Calculated properties

monoclinic HfO2 [P21/c], As on Hf's site, net spin 1 μB at charge -4 and 0 μB at charge -5
functional: DD-r2SCAN
remark: it has rearranged away from the named sites; one charge is never the lowest (negative U); the host also self-traps holes; such values missed their lab check
PL band width W(0 K) for hole capture by the -5 state: 0.45 eV

intermediate in the aqueous cleavage of the Si-Cl bond of Si(OSiH3)3-Cl (a cluster model of SiO2 with leftover Cl) by F⁻, 3 further explicit waters, etchant at 1 mol/L, associative path; at this point: adduct
functional: ωB97M-V/SMD//B3LYP-D4
WBI(Si–Cl_leaving): 0.47
central Si atomic charge (IAO): 1.82 e
net atomic charge of the leaving Cl from IAO population analysis: -0.60 e
Wiberg bond index of the newly formed Si–F bond: 0.47

clean β2(2×4)-reconstructed GaAs(001), reaction AsH3(g) → AsH2* + H* (dissociative adsorption) at the two atoms of one dimer (bare As and bare As), the dimer is a top one, 2.55 nm² cell
functional: transition-state theory on r2SCAN+rVV10
remark: this method missed its lab check on barriers; a higher saddle may lie on the way; the adsorbed state is at another site
log k (base 10, s⁻¹) referenced to the adsorbed state, T = 400 °C: -3.7
log k (base 10, s⁻¹) referenced to the adsorbed state, T = 550 °C: -0.6
log k (base 10, s⁻¹) referenced to the adsorbed state, T = 700 °C: 1.6

amorphous Al2O3 with 7.2×10¹⁴ OH/cm², reaction O-H* + PCl3 → O-PCl2* + HCl, 1.11 nm² cell, gas at 10 Pa
functional: transition-state theory on HSE06-D3(BJ)//r2SCAN+rVV10
remark: r2SCAN+rVV10 missed its lab check on sticking probabilities; a lower path may exist; one patch of a glass that a learned potential made; other bonds change too; the slab has a lower form
lg(k_rev/s⁻¹), T = 250 °C: -5.8
log10 of the reactive sticking probability at 250 °C: -5.8

vapor-phase conversion of ZnCl2 and Si2H6 into ZnHCl and SiH3SiH2Cl by exchange of ligands
functional: CCSD(T)//ωB97X-D3(BJ)
remark: not checked against measurements
enthalpy of reaction at 298 K: 32.9 kJ/mol

bcc Mo(110) / about 7 Å of melt-quenched MoO2 / hcp Ru(0001) junction, the lowest in energy of 3 small samples, listed from the bottom up, matched at 14:15 surface cells, strained by up to 1.4%, each crystal's close-packed rows turned from the last one's by 11°
functional: LDA + Landauer transport
remark: the same calculation in r2SCAN missed its lab check on sharp joins of pure metals; a learned potential made the glass; the film has reacted with the leads; its magnetic state is unsure
AR_↑: 9.31 fΩ m²
spin-down RA product: 9.31 fΩ m²

amorphous WO3 with 4.1 OH/nm² (model of the native oxide on W), reaction O-H* + Ru(tmm)(CO)3 → O-Ru(CO)3(tmm·H)* (Ru(tmm)(CO)3 = tricarbonyl(trimethylenemethane)ruthenium) at a full inhibitor layer of trimethoxy(propyl)silane (bound by Si(nPr)(OMe)3 + H* → SiC5H13O2* + CH4O; 2.0 per nm²), less one molecule per cell,, 1.46 nm² cell
functional: optB88-vdW//r2SCAN+rVV10
remark: not checked against measurements; an unconfirmed saddle; one patch of a glass that a learned potential made
apparent barrier (transition state vs. separated reactants): -0.09 eV
reaction barrier from the adsorbed state: 0.97 eV
shift of the transition-state energy by the inhibitor, inhibited less uninhibited surface, each at its best site: -0.21 eV

parallel-plate capacitor of wurtzite-type Al0.67Sc0.33N(0001) with both Mo(110) plates grounded, 6 cation planes thick, ordered alloy with zigzag chains of the rarer cation, bcc Mo strained to fit the film, abrupt single-domain model
functional: RPBE on r2SCAN+rVV10 geometries
remark: not checked against measurements; the film is so thin that its interfaces distort its middle
electric field in the film perpendicular to the interfaces (positive in the polarisation direction): 3.9 MV/cm

dissociation of adsorbed SiCl2CH3 into adsorbed SiClCH3 and adsorbed Cl on the Si-terminated (021) surface of C49-TiSi2 (indexed with a < c < b)
functional: optB88-vdW//rev-vdW-DF2
remark: the same calculation in rev-vdW-DF2 missed its lab check; the saddle is mainly another motion than the bond's breaking
forward activation barrier from the adsorbed reactant: 0.53 eV

amorphous In-Ga-Zn oxide (In:Ga:Zn = 2:2:1), O atom (of a hydroxyl; neighbours Zn at 1.92 Å (which has 4 O), In at 2.06 Å (5 O); H at 0.991 Å; 0.99 Å from the defect) at interstitial H (charge -1; as a hydroxyl; nearest metals Zn at 2.4 Å, Ga at 2.5 Å, In at 2.5 Å, In at 3.0 Å and Ga at 3.2 Å)
functional: LAK on r2SCAN geometries
remark: such values missed their lab check; a learned potential made the glass; it may ionize in a larger cell; metals trap two of the electrons, and in HSE06 such forms are almost never as stable as charge +1
C_Q (e²qQ/h) of ¹⁷O: 4.70 MHz
quadrupolar asymmetry parameter η_Q: 0.85

gaseous La(CF3), name: (trifluoromethyl)lanthanum
functional: ωB97M-V//ωB97X-D3(BJ)
remark: not checked against measurements; spin-contaminated
adiabatic electron affinity EA_ad (anion undergoes rearrangement): 2.43 eV

cubic Cu3Pd [Pm-3m], coherent twin boundary with (111) as the twin plane
functional: RPBE on r2SCAN geometries
remark: not checked against measurements
planar fault energy: -8.0 mJ/m²